Computed values

LDA predicts that a sheet of 2H-VSe2 (space group P63/mmc) (1 layer) has a max. atomic spin moment ms of 1.037 μ_B.
HSE12 predicts that AlB3N4 (space group R3m, #160) has a theoretical minimum direct band gap of 5.900 eV.
HISS gives the (100) surface plane of AgBS2 (space group P2_1, #4) (13.0 Å thick layer) (remark: doubtful: it includes the strain energy of another functional's geometry) a γ_surf of 0.06 J/m^2.
MACE-MPA-0 (machine-learned potential) gives K2Pb2Ge2O7 (space group P-3, #147) a ΔEf of -1.76 eV/atom.
PBEsol+DMFT gives the (001) surface plane of chromous bromide (CrBr2) (space group P4_2/mnm, #136) (7.5 Å thick layer) a theoretical energy band gap of 0.94 eV.
r2SCAN+D3(BJ)-ATM gives Ca2Pd6Ga (space group C2/m, #12) a D(E) averaged from about 0.2 eV below to about 0.2 eV above EF of 0.323 states/eV per atom.
HSE gives the (11-20) surface of ScPbIO6 (space group P312) (10.7 Å film) (remark: doubtful: it includes the strain energy of another functional's geometry) a γ_surf of 0.98 J/m^2.
r2SCAN+D3(BJ)+SOC predicts that a sheet of Bi2Sb2S3Se3 (space group Pmc21) (2 layers) (remark: doubtful) has a harmonic average of the effective mass of holes over crystal directions of 0.567 mₑ.